Calculated properties

Task: estimate the DFT (PBEsol) result for Ti at the Σ9 (221)[1-10] symmetric tilt grain boundary in fcc Cu (solute coverage 1.3 atoms/nm²) (remark: the same calculation in r2SCAN missed its lab check).
Answer: segregation energy at the most favorable segregation site, referenced to the lowest-energy bulk Cu site (negative means segregation is favorable) -0.24 eV